First-principles data

LDA run on SrIrGe3 (space group Fmm2) finished: density of states within about 0.4 eV of the Fermi energy = 0.373 states/eV per atom
PET-OMat-S (machine-learned potential) run on La5Cu4Zn (space group P4/mmm, No. 123) finished: arithmetic mean of the Voigt and Reuss shear moduli = 19.36 GPa, aggregate Young's modulus Y (VRH) = 51.52 GPa, C11 = 74.00 GPa, C12 = 40.24 GPa, C13 = 39.71 GPa, C33 = 69.89 GPa